r2SCAN predicts that CoRh₅Ir₂ (space group I4/mmm, tetragonal) (remark: metallic, and in good metals electrons carry most of the heat) has a K/G of 1.71, a speed of longitudinal sound waves of 5.90 km s⁻¹, a transverse sound velocity of 3.38 km s⁻¹, an average sound speed v_avg of 3.76 km s⁻¹, a Debye temperature θ_D of 469 K and a minimum phonon thermal conductivity of 1.2 W m-1 K-1.
r²SCAN+rVV10 predicts that Li2ThSb2 (space group P-3m1) has an electron effective mass of 0.49 mₑ.
r2SCAN gives LaRh₂GeN (space group Cmcm, orthorhombic) (remark: metallic, and in good metals electrons carry most of the heat) a K/G of 2.86, a speed of longitudinal sound waves of 5.29 km s⁻¹, a transverse sound velocity of 2.58 km s⁻¹, an average sound speed v_avg of 2.90 km s⁻¹, a Debye temperature θ_D of 341 K and a minimum phonon thermal conductivity of 0.91 W m-1 K-1.
r²SCAN+rVV10 predicts that Sr₄Rh (space group Cmmm, orthorhombic) has a calculated bandgap of 0.00 eV.
r2SCAN gives Fe₅Sn (space group C2/m, monoclinic) a plasma energy ħω_p of 5.16 eV, a square root of the mean-square Fermi velocity of 5.27 ×10⁵ m/s, a product of resistivity and mean free path of 11.5 ×10⁻¹⁶ Ω m², a lowest free-carrier plasma energy of 4.71 eV, a largest principal plasma frequency of 5.48 eV and a ρλ along the most favorable axis of 10.8 ×10⁻¹⁶ Ω m².
r²SCAN+U shifted to the HSE06 gap predicts that SrCaMnTiO₆ (space group Pma2, orthorhombic) has a refractive index n_a at 589 nm of 2.64, a refractive index n_b at 589 nm of 2.67 and a n_c(589 nm) of 2.50.
r2SCAN predicts that NaVTeO₆ (space group P-31c, trigonal) has a volume of 12.7 A^3/atom.
r2SCAN predicts that Ba₄PaPu₃O₁₂ (space group C2/m, monoclinic) has a net magnetization of 0.00 μB/atom.